TiBeSi (Pnma); r2SCAN; atomic chlorine adsorption energy minus OH adsorption energy from the r²SCAN meta-GGA: 0.03 eV
ordered NiGe0.5Si0.5 (P21/m, No. 11); r2SCAN (remark: −0.58 eV on another face); atomic chlorine adsorption energy minus OH adsorption energy from the r²SCAN meta-GGA: -0.08 eV